AgHgZnInSeS3 (space group Pc)
functional: r2SCAN
K_0: 60 GPa

FeOsSi4 (iron osmium silicide) (space group Cmce)
functional: r2SCAN
K_0: 204 GPa

InAl2BiSb2 (indium aluminum bismuth antimonide) (space group P-4m2)
functional: r2SCAN+rVV10
K_0: 50 GPa

Y2O2Se (yttrium oxyselenide) (space group P63/mmc)
functional: r2SCAN+rVV10
K_0: 122 GPa